DFT results

With harmonic transition-state theory on RPBE//rev-vdW-DF2, we obtain for surface decomposition of AlH2(CH3)* to AlH(CH3)* + H* on the Al termination of Al3Ta(110) a log₁₀ of the forward rate constant kf (s⁻¹) at 200 °C of 6.7, a log₁₀ of the forward rate constant kf (s⁻¹) at 300 °C of 8.0, a log₁₀ of the forward rate constant kf (s⁻¹) at 400 °C of 8.9 and a log10 of the reaction probability per gas-surface collision at 300 °C of 0.0.
With PBE0-D3(BJ)//ωB97X-D3(BJ), we obtain for the reactant complex of the gas-phase reaction HfCpCl3 + Si(OCH3)(OSiH3)3 → Hf(OSi(OSiH3)3)CpCl2 + CH3Cl (singlet; second reactant: a molecular model of a methoxy group; surface modeled: silica) (remark: not checked against measurements) a H − H(separated reactants) at 298 K of -58.0 kJ/mol.
Calculations on CH3C(CH)C(CH3)CHO adsorbed on the Ru(10-15) surface with RPBE//rev-vdW-DF2 (remark: the same calculation in rev-vdW-DF2 missed its lab check) yield a reaction energy to form it from the gases CH4, H2O and H2 of 6.67 eV.
With ωB97M-V//ωB97X-D3(BJ), we obtain for gaseous GeH2(tBu) (name: (tert-butyl)dihydridogermanium) a Ge(4p) character of the attached electron's orbital at the anion's equilibrium geometry of 66 %, a Ge(4s) character of the attached electron's orbital at the anion's equilibrium geometry of 16 %, a H(1s) character of the attached electron's orbital at the anion's equilibrium geometry of 8 %, a C(2p) character of the attached electron's orbital at the anion's equilibrium geometry of 8 % and an rms radius of the added electron's orbital at the anion equilibrium geometry of 1.9 Å.
Calculations on polar orthorhombic (Pca21) Hf0.5Zr0.5O2 with Sm on 18.8% of the cation sites and compensating vacancies on 4.69% of the O sites (stress-free, one quasi-random Hf13Zr13Sm6O61 cell, single domain, axis 1 the long one and 3 along the polarization as counted from fluorite) with r2SCAN meta-GGA (remark: not checked against measurements; the polar phase is strongly distorted; a more distorted form of the stress-free polar phase is lower) yield a piezoelectric stress constant e33 of -0.60 C m⁻², a piezoelectric stress constant e31 of -0.04 C m⁻², a piezoelectric stress constant e32 of -0.51 C m⁻², a piezoelectric stress constant e15 of 0.03 C m⁻² and a piezoelectric stress constant e24 of 0.64 C m⁻².
With PBEsol on r2SCAN geometries, we obtain for a recoiling Ge atom in SiGe [F-43m] (bonded to 4 Si, 144-atom cell at 0 K, kicked along [1 0.08 0.09], 55° from pointing at a bonded neighbour, on a line that passes 1.4 Å from the Si atom 4.4 Å ahead, one trajectory after a recoil of 20.6 eV) (remark: not checked against measurements) a maximum potential energy along the trajectory relative to the perfect crystal of 14.45 eV.
Calculations on the reaction Mg-O + H2O → Mg-OH + H-O of one molecule with one Mg-O bond in CaMgSi2O6 with an amorphous structure (at one 1.91 Å bond picked as typical, with the attacked Mg bonded to 4 O, and the leaving O to 1 Si, 1 Mg and 1 Ca at angles of 98° and 142° to the bond, at the transition state) with r2SCAN+rVV10 (remark: a learned potential made the glass; other bonds change too; the attacked bond doesn't fully break) yield an imaginary wavenumber ν̃‡ with the spectator glass atoms fixed of 283 1/cm, a Mg–O distance (attacked atom to leaving atom) of 2.05 Å, a distance between the attacked Mg and the O of the molecule of 2.07 Å, a distance between the attacking molecule's oxygen and the transferring hydrogen of 1.74 Å and a d(O_leaving–H_transferred) of 1.00 Å.
With PBE0-D3(BJ)/SMD//B3LYP-D4 with 12 explicit outer waters, we obtain for the aqueous equilibrium [Ag(H2O)4]⁺ + C2H8N2 ⇌ [Ag(C2H8N2)(H2O)2]⁺ + 2 H2O (ligand, in any protonation state: ethylenediamine) (remark: the same calculation in ωB97M-V/SMD missed its lab check; the method's mean absolute error on like measurements is 2.2 log units; a structure keeps a stray imaginary mode) a base-10 logarithm of the binding constant K at 25 °C of 5.3.
Calculations on wurtzite AlN with 8.33% In on the cation sublattice, the In atoms occupying only every other basal plane (no applied stress or strain, modeled with an Al44In4N48 cell) with DFT (PBEsol) yield a static dielectric constant perpendicular to c at fixed strain of 8.60 and a static relative permittivity εr along c at constant strain of 10.08.
With r2SCAN+rVV10, we obtain for Zn and Mo co-doped wurtzite AlN (6.25% and 2.08% of cation sites, respectively) (no applied stress, one SQS realization with cell contents Al44Zn3MoN48, uniformly poled (one domain)) (remark: not checked against measurements) a piezoelectric stress constant e33 of 1.55 C m⁻², a piezoelectric stress constant e31 of -0.60 C m⁻², a piezoelectric stress constant e15 of -0.30 C m⁻² and a clamped-film piezoelectric coefficient e31,f of -1.07 C m⁻².
With HSE06 hybrid DFT, we obtain for O_i near the a-Al2O3/a-InGa3Zn2O8 interface (0.9 Å into the amorphous InGa3Zn2O8 from interface 2, bonded to 1 Al + 1 In + 1 O at charge +2, bonded to 1 Ga + 1 In + 1 Zn at charge -2) (remark: one site in one model; the defect moves or rebonds away from this site; its depth differs with its charge; this method missed its lab check) an a_iso (17O, atom with the most spin, q = -1) of -54.9 MHz.
With ωB97M-V//r2SCAN+rVV10, we obtain for adsorbed WCl6 on a bare α-Al2O3 (0001) surface (molecularly adsorbed at 0.73 per nm²) (remark: not checked against measurements; at best metastable, as a reacted form is lower in r2SCAN+rVV10) an energy of adsorption, negative when adsorption is favorable of -0.97 eV.
Calculations on the gas-phase reaction P(OtBu)3 + NH3 → P(NH2)(OtBu)2 + tBuOH with CCSD(T)//PBE0-D3(BJ) (remark: not checked against measurements; the barrier from the reactants' complex may be much higher) yield a ΔH^‡ at 298 K for one step, referenced to isolated reactants of 156.7 kJ/mol.
With r2SCAN-D4//ωB97X-D3(BJ), we obtain for the gas-phase reaction SiCl(CH3)3 + HOSiH2OSiH2OH → Si(CH3)3(OSiH2OSiH2OH) + HCl (second reactant: a molecular model of a pair of neighbouring silanols; surface modeled: silica) (remark: not checked against measurements) a reaction enthalpy ΔHr (298 K) of -15.1 kJ/mol.
Calculations on WOF* → WO* + F* on W(110) with rev-vdW-DF2 (remark: this method puts whole depositions too far uphill) yield a reaction energy with each species adsorbed separately of 1.05 eV.
With r2SCAN ΔSCF on r2SCAN+rVV10 geometries, we obtain for an O atom (bonded to 3 Ir of the surface; accepting an H bond from O) of reacted H2O2 (split into H2O (on Ir) and O (on Ir)) on clean (111) surface of iridium (adsorption density 0.98 nm⁻²) (remark: not checked against measurements; other products may be lower) an O 1s BE shift from O bonded to H and O in H2O2 vapor, with the adsorbate-free surface's WF added of -4.97 eV, an initial-state part of the O 1s shift (relative to O bonded to H and O in gaseous H2O2, after adding the adsorbate-free surface's work function) of 1.06 eV and a final-state (screening) part of the O 1s shift (relative to O bonded to H and O in gaseous H2O2, after adding the adsorbate-free surface's work function) of -6.03 eV.
With HSE06//r2SCAN+rVV10, we obtain for the removal of one surface atom as TiF4(g) on rearranged form of fluorinated rutile TiO2(110), with terminal F and bridging F, after replacing 5.2 O per nm² by 2 F each (surface unit cell of 1.15 nm²) (remark: not checked against measurements; a rebuilt layer, which a real surface needn't reach; an upper bound; sensitive to the slab's thickness) a lowest-energy removal cost among the sites examined, any ligands taken off the surface of 0.25 eV.
Calculations on an O atom (bonded to 2 In and 2 Zn at 1.91 to 2.27 Å) in amorphous indium gallium zinc oxide with an atomic ratio of In:Ga:Zn = 1:1:2 (quenched structure 2, no defects) with LAK on r2SCAN geometries (remark: such values missed their lab check; a learned potential made the glass) yield a ¹⁷O quadrupolar coupling constant C_Q of 2.06 MHz.
Calculations on As-doped 2H-WS2 (P63/mmc) with 1% of S sites substituted (3.7×10²⁰ cm⁻³) (layered bulk crystal, periodic neutral dopants, pristine r2SCAN+rVV10 cell, no SOC) with LAK on r2SCAN+rVV10 geometries (remark: not checked against measurements) yield a no. of itinerant holes per dopant atom of 1.
With r2SCAN on HSE06 geometries, we obtain for the complex formed by B at the Si position and Cu at an interstitial site in α-quartz silica [P3_221] (charge +1, spin 1/2, about C1 symmetry, nucleus: Si with 4 O at 1.58 to 1.65 Å, 2.78 Å from the atom with the most spin) (remark: the isotropic part lacks core polarization) a ²⁹Si isotropic hyperfine coupling constant of 5.04 MHz and a ²⁹Si dipolar hyperfine coupling T (A∥ = a_iso + 2T) of 0.61 MHz.
Calculations on a free-standing (011) film of 8 cation layers cut from polar orthorhombic (Pca21) HfO2 (polar axis c, in-plane lattice relaxed, with areas as cut, bare, faces named by its polarization as cut) with r2SCAN+rVV10 (remark: not checked against measurements; the film left that phase as it relaxed, and what it became depends on the search; rough) yield a triplet–singlet energy difference (positive when the singlet is lower) of 5.1 eV.
With B2GP-PLYP-D3(BJ)//ωB97X-D3(BJ), we obtain for gaseous Mo(CO)3(PF3) (name: tricarbonyl(trifluorophosphine)molybdenum) (remark: not checked against measurements) a vertical ionization energy of 8.68 eV, an AIE of 8.30 eV, a vertical electron affinity EA_v of 1.59 eV, an electron affinity E(optimized neutral) − E(optimized anion) of 1.89 eV and an anion vertical detachment energy of 2.08 eV.
Calculations on an In atom (bonded to 5 O and 1 H; to 6 O without the defect; 1.84 Å from the defect) at an O vacancy holding one H (charge +1; as H on metal; the missing O was bonded to 3 In and 1 Zn; nearest metals Zn at 2.2 Å, In at 2.2 Å, In at 2.3 Å, In at 2.3 Å and Zn at 3.4 Å) in amorphous In-Zn mixed oxide with a molar In-to-Zn ratio of 2:1 with r2SCAN meta-GGA (remark: not checked against measurements; a learned potential made the glass; without the cell's charged background, about 0.2 eV higher per unit of positive charge; with the core hole its sign may differ) yield an initial-state chemical shift of the In 1s binding energy from its mean in the defect-free film of 0.36 eV and an In 1s binding energy shift in the initial-state approximation, relative to the same atom without the defect of 0.30 eV.
With r2SCAN meta-GGA, we obtain for an O atom (bonded to 1 In and 2 Ga; 3.10 Å from the defect) at an O vacancy holding one H (charge +1; as H on metal; the missing O was bonded to 1 In and 2 Ga; nearest metals Ga at 1.9 Å, Ga at 1.9 Å, In at 2.7 Å, Zn at 3.4 Å and In at 3.5 Å) in amorphous indium gallium zinc oxide with an atomic ratio of In:Ga:Zn = 1:3:2 (remark: not checked against measurements; a learned potential made the glass; without the cell's charged background, about 0.2 eV higher per unit of positive charge; with the core hole its sign may differ) an initial-state chemical shift of the O 1s binding energy from its mean in the defect-free film of 0.46 eV and an O 1s binding energy shift in the initial-state approximation, relative to the same atom without the defect of 0.22 eV.